Calculated properties

We ran vdW-DF-C09 on IrCd2 (Fm-3m) (on the lattice of IrIn2) and found that its lowest Γ-point phonon frequency excluding acoustic modes (imaginary reported as negative) is 142.1 cm-1.
We ran PET-OMat-S (machine-learned potential) on LaAu2Sn2 (P2_1/m) and found that its lowest Γ-point phonon frequency excluding acoustic modes (imaginary reported as negative) is 23.48 cm-1.